Compound & System & Method & Remark & Segregation energy relative to the film centre, negative if favourable [eV per Nd] \\
\hline
free-standing (100) slab of polar orthorhombic (Pca21) HfO2 with 6 cation layers & polar axis along c, 1×2 supercell, clean surfaces, 2 Nd substituting for Hf in the outermost cation layer, 1 O vacancy, both per 51 Å² supercell & LDA on r2SCAN+rVV10 geometries & the same calculation in r2SCAN+rVV10 missed its lab check; the doped film is only metastable; includes a lasting rearrangement of the host; the doped film is only metastable with the dopants in the middle; includes a rearrangement of a face with the dopants in the middle & -1.209 \\
free-standing (-111) slab of monoclinic (P21/c) Hf0.5Zr0.5O2 with 6 cation layers & alternating Hf and Zr planes, bare slab, 2 Nd replacing Hf plus 1 O vacancy per 44 Å² in-plane cell, dopants one cation layer below the surface & r2SCAN+rVV10 & this method missed its lab check; includes a move of the O vacancy to the surface & -0.462 \\